First-principles data

Crystal & Symmetry & Functional & Result \\
\hline
holmium gold antimonide Ho$_3$Au$_3$Sb$_4$ & #220 & DFT (r2SCAN) & rms atomic displacement of holmium per Cartesian direction at 0 K 0.036 angstrom; rms atomic displacement of gold per Cartesian direction at 0 K 0.035 angstrom; rms atomic displacement of antimony per Cartesian direction at 0 K 0.036 angstrom \\
tetragonal Ta & #113 & DFT (r2SCAN) & rms atomic displacement of tantalum per Cartesian direction at 0 K 0.029 angstrom \\
SrRhTeO$_6$ & #163 & DFT (r2SCAN) & rms atomic displacement of strontium per Cartesian direction at 0 K 0.041 angstrom; rms atomic displacement of rhodium per Cartesian direction at 0 K 0.031 angstrom; rms atomic displacement of tellurium per Cartesian direction at 0 K 0.030 angstrom; rms atomic displacement of oxygen per Cartesian direction at 0 K 0.057 angstrom \\
Hg2SiTe4 & I-4 & r2SCAN+rVV10 & rms atomic displacement of mercury per Cartesian direction at 0 K 0.045 angstrom; rms atomic displacement of silicon per Cartesian direction at 0 K 0.052 angstrom; rms atomic displacement of tellurium per Cartesian direction at 0 K 0.041 angstrom \\